Computed values

a-InGaZnO₄, Zn atom (bonded to 4 O; 3.95 Å from the defect) at an O vacancy holding one H (charge -1; as H on metal; the missing O was bonded to 2 Ga and 1 Zn; nearest metals Ga at 1.4 Å, Zn at 1.9 Å, Ga at 2.3 Å, Ga at 3.0 Å and Zn at 3.4 Å) by HSE06 on r2SCAN geometries (remark: such values missed their lab check; a learned potential made the glass; it may ionize in a larger cell; metals trap two of the electrons, and in HSE06 such forms are almost never as stable as charge +1) => quadrupole coupling C_Q of ⁶⁷Zn 16.9 MHz
a single Mo adatom on two layers of pseudomorphic Zn on Cu(100) by r2SCAN+rVV10 (remark: a lower site may have been missed; the adatom is metastable, as it's lower once it enters or rearranges the surface; the adatom is partly embedded, or the surface buckles under it; probably depends on the cell's size; functionals disagree on its spin; the added element's arrangement is assumed) => distance to the nearest Zn atom (at its lowest site) 2.53 Å, height above the clean surface's outermost atom (at its lowest site) 1.59 Å, Bader charge (at its lowest site) 0.29 e, magnitude of its Hirshfeld spin moment (at its lowest site) 3.41 μB